Simulation summary

| compound | symmetry | functional | cv at 298 K [J/(g K)] |
|---|---|---|---|
| triclinic ScNH3Br3 | P-1, #2 | r2SCAN+rVV10 | 0.449 |
| trigonal Mo2BiCsO8 | P-3, #147 | r²SCAN | 0.355 |
| MgCrF6 | R-3 | r2SCAN+U | 0.836 |
| monoclinic CoGeO3 | C2/c, #15 | r2SCAN+U | 0.514 |
| Sr3Mn2O6 | I4/mmm | r2SCAN+U | 0.483 |
| orthorhombic MnBiSe2Br | Pnma, #62 | r2SCAN+rVV10 | 0.241 |
| monoclinic CrPSe4 | C2/m, #12 | r2SCAN+rVV10 | 0.342 |
| monoclinic IrAgF5 | C2/c, #15 | r²SCAN | 0.371 |
| orthorhombic BeLi2Cl4 | Pnma, #62 | r²SCAN | 0.932 |
| delafossite AlAgO2 | R-3m, #166 | r²SCAN | 0.436 |
| orthorhombic MoF5 | Pbcm, #57 | r2SCAN+U+rVV10 | 0.627 |
| trigonal ZnMg2As2 | P3m1, #156 | r²SCAN | 0.443 |